## PdTa4 (space group I4/m, no. 87)
SevenNet-0 (machine-learned potential) results
remark: doubtful: it relaxed to a cell whose proportions differ from the given one's by over 8%
atomic volume: 17.9 Å3/atom

## HgCrO2 (space group R-3m, no. 166), moments aligned in the same direction
DFT-LDA results
calculated energy gap: 0.00 eV

## Cr2Al9 (space group P21/c)
SevenNet-0 (machine-learned potential) results
lowest optical phonon frequency at Γ (imaginary shown as negative): -52.78 cm⁻¹

## FeBaSO6 (space group P312, no. 149)
rSCAN results
net magnetization: 0.22 μ_B/atom

## Ni5Pd2Fe (space group I4/mmm, no. 139), P = 3 GPa
PET-OMat-S (machine-learned potential) results
atomic volume: 11.9 Å3/atom

## Pb2Ag2La (space group I4/mmm, no. 139)
SG4 results
heat of formation: -0.22 eV per atom

## Bi2FeCoO8 (space group Cmmm, no. 65)
r2SCAN meta-GGA results
cell length a: 6.515 angstrom
b: 6.532 angstrom
c-axis lattice parameter: 6.569 angstrom
calculated density: 7.851 g/cm³
mean distance to the closest neighbouring atom: 1.928 angstrom
smallest first-neighbour distance of bismuth: 2.114 angstrom

## IrZnF6 (space group R-3, no. 148)
HSE06 hybrid DFT results
remark: doubtful: it includes the strain energy of another functional's geometry
heat of formation: -1.91 eV per atom